DFT results

WC predicts that Bi substituting for Ge in GeSi3O8 (space group Immm) (1 in 4) has a highest spin magnetic moment among all atomic sites of 0.223 μ_B.